Calculated properties

| Compound | Space group | Functional | Remark | Result | observed |
|---|---|---|---|---|---|
| Sr2CdH4F2 | I4/mmm | r²SCAN | - | bulk modulus 51 GPa | - |
| TlAu3S2 | P-3m1 | GGA-PBEsol | - | calculated least direct gap 1.02 eV | - |
| BaTeF6 | #4 | r2SCAN+rVV10 | - | energy of formation -3.05 eV/atom | - |
| KAu | Cmcm | r²SCAN | - | volume 32.2 Å³/atom | - |
| (010) ordered Sn0.125Ge0.875B3 surface | #8 | r²SCAN | - | ionization energy 4.93 eV | - |
| ε-vanadium oxyphosphate | #9 | r²SCAN | - | energy of formation -2.43 eV/atom | VO(PO4) (phase not stated): formation enthalpy = -1658.5 kJ/mol (298 K) |
| (001) tricopper silicide surface | #59 | r²SCAN | - | work function 4.58 eV | - |
| orthorhombic PtSi | Pnma | r²SCAN | - | density 12.29 g/cm³; energy above competing phases -32 meV/atom; cohesive energy 5.86 eV/atom; states at Fermi level 0.223 per eV per atom | density = 12.4 g/cm³ (300 K) |
| ordered W0.5Mo0.5S4 | #1 | r2SCAN+rVV10 | without LO-TO splitting | top optical phonon 475 cm-1 | - |
| LiBeSiAsSe2 | #20 | r²SCAN | - | calculated least direct gap 1.88 eV | - |
| CuNiSe4 | #14 | r²SCAN | - | density 6.51 g/cm³; cohesive energy 3.34 eV/atom; states at Fermi level 0.341 per eV per atom | - |
| monazite-type calcium sulphate | - | r2SCAN+rVV10 | - | bulk modulus 82 GPa | CaSO4 (anhydrite, Cmcm): bulk modulus = 54.9 GPa (single crystal, 298 K, adiabatic) |
| K10Zn4Ge4Se3S14 | Imm2 | HSE | - | calculated least direct gap 2.96 eV; density 2.76 g/cm³; energy above competing phases 0 meV/atom | - |
| Al3BC | P63/mmc | r²SCAN | - | net moment 0.00 μB/atom | - |
| Zr2TiIr3BiSb2 | #119 | r²SCAN | - | volume 20.9 Å³/atom | - |
| ScZrAl6 | #225 | r²SCAN | - | bulk modulus 102 GPa | - |